DFT results

| Crystal | Space group | Case | Method | Remark | Result |
|---|---|---|---|---|---|
| dried amorphous SiO2, with strained, exposed Si and 1.4 free OH per nm² | - | reaction MoCl5 → MoCl4* + Cl* (opening one of the surface's Si-O bonds), 1.45 nm² cell | r2SCAN+rVV10 | one patch of a glass that a learned potential made; the slab has a lower form | length of the new Mo-O bond in the product 1.80 Å; length of the new Cl-Si bond in the product 2.03 Å |
| IGZO | P2/m | vacancy–N complex (VZn–NO), Ga and Zn ordered in rows, charge -2, spin 1/2, on the O site with 2 Ga and 2 Zn at a mean 2.03 Å, about Cs symmetry, nucleus: O with 1 Zn at 2.13 Å and 3 In at 2.14 Å, 2.9 Å from the atom with the most spin | DFT-HSE06 | - | isotropic ¹⁷O hyperfine constant A_iso -6.68 MHz; oxygen-17 anisotropic hyperfine constant b, defined by A∥ = a + 2b -2.88 MHz; ¹⁷O quadrupolar coupling constant CQ 1.23 MHz; quadrupole asymmetry parameter 0.06; Voronoi atomic spin population ρ 0.014 electrons; l = 0 projected spin population in the atom's PAW sphere 0.001 electrons |
| AlN(0001) with its top Al layer fully capped by NH2 and NH3 in a 3:1 ratio | - | Cl atom (bonded to Al of the surface; accepting 4 H bonds from N) of reacted SiCl4 (split into Cl3H2NSi (with NH2 from the slab, with no bond to the surface) and Cl (on Al)), at a coverage of 1.00/nm² | r2SCAN on r2SCAN+rVV10 geometries | the slab has an unscreened polarization field; other products may be lower | Bader effective charge of chlorine in the ground state -0.81 e; Bader charge on core-ionised Cl, counting the hole's positive charge -0.04 e; Bader electrons gained by the adsorbate upon core-hole creation (overestimates the charge transfer) 0.18 |
| hydroxylated anatase TiO2(001) surface with a terminal OH density of 4.7 nm⁻² | - | reaction O-H* + Ti(OiPr)4 → O-Ti(OiPr)3* + iPrOH (first ligand exchange), slab model with a 1.28 nm² lateral cell | transition-state theory on ωB97M-V//r2SCAN+rVV10 | r2SCAN+rVV10 missed its lab check on barriers; a barrierless path may exist; a lower path may exist; the products lie above the transition state | log10 k_ads→TS (k in s⁻¹) at 100 °C 10.9; log10 k_ads→TS (k in s⁻¹) at 200 °C 11.3; log10 k_ads→TS (k in s⁻¹) at 300 °C 11.5; log10 k_ads→TS (k in s⁻¹) at 400 °C 11.6 |
| a-HfO2 slab with 6.7 surface OH per nm² | - | reaction Hf(NEtMe)4 → HfC12H32N4(H)* (in which the surface's O-H bond parts, with what it took from the surface in brackets; Hf(NEtMe)4 = tetrakis(ethylmethylamido)hafnium) at a full inhibitor layer of (dimethylamino)trimethylsilane (bound by SiMe3(NMe2) + H* → SiC3H9* + C2H7N; 2.5 per nm²), less one molecule per cell,, 1.19 nm² of surface per supercell | optB88-vdW//r2SCAN+rVV10 | not checked against measurements; a product has no bond to the surface, and might desorb; one patch of a glass that a learned potential made | adsorbed-product state energy with respect to the isolated reactants -1.42 eV |
| reaction AlH3(N(CH3)3)* → AlH2(N(CH3)3)* + H* on Al/Sc-terminated Al3Sc(111) precovered with 16.4 Al per nm² | - | slab area 1.16 × 10⁻¹⁴ cm² per cell | rev-vdW-DF2 | the barrier may be too high, as the path starts above the reactants' lowest state; the surface itself rearranges | Al-H separation at the saddle point for the dissociating bond 2.49 Å; magnitude of the imaginary vibrational wavenumber at the saddle point, slab kept rigid 99 1/cm; q_Bader(ads) at the TS -0.96 e; ZPE(TS) − ZPE(reactant state) -0.04 eV |
| alpha-Al2O3 | R-3c | vacancy of Al, charge +2, spin 3/2, about C1 symmetry, nucleus: O with 4 Al at 1.86 to 1.98 Å, 2.3 Å from the atom with the most spin | DD-PBE0 on HSE06 geometries | a lower, rearranged state exists; the state is in doubt | isotropic ¹⁷O hyperfine constant A_iso -9.98 MHz; oxygen-17 anisotropic hyperfine constant b, defined by A∥ = a + 2b -6.65 MHz; ¹⁷O quadrupolar coupling constant CQ 2.93 MHz; Voronoi atomic spin population ρ 0.111 electrons |
| bare W(110) | - | tricarbonyl(trimethylenemethane)ruthenium adsorbed on a full inhibitor layer of 3-hexyne (bound by hexyne → C6H9* + ½ H2; 3.4 per nm²), less one molecule per cell,, 1.48 nm² cell | rev-vdW-DF2//r2SCAN+rVV10 | not checked against measurements | energy of molecular adsorption, with negative values meaning bound -0.76 eV |